First-principles data

DFT (r2SCAN) predicts that tetragonal lithium strontium silver oxide LiSr2AgO4 (space group No. 123) has a distance to the next valence band of 0.18 eV.
r2SCAN+rVV10 predicts that triclinic C14H11F6N2OP (space group No. 2) has a distance to the next valence band of 0.00 eV.
DFT (r2SCAN) gives monoclinic lanthanum titanium oxide La2Ti4O11 (space group No. 15) a distance to the next valence band of 0.00 eV.
r2SCAN+rVV10 predicts that monoclinic rubidium gallium selenide Rb3GaSe3 (space group No. 12) has a distance to the next valence band of 0.04 eV.
r2SCAN+rVV10 gives rhombohedral rubidium cadmium antimonide Rb4CdSb2 (space group No. 166) a distance to the next valence band of 0.00 eV.
r2SCAN+rVV10 gives triclinic C16H10BrNO3 (space group No. 2) a distance to the next valence band of 0.11 eV.
r2SCAN+rVV10 gives C11H14N2O4 (space group P-1) a distance to the next valence band of 0.13 eV.
DFT (r2SCAN) predicts that orthorhombic Mg4N2S (space group No. 63) has a distance to the next valence band of 0.00 eV.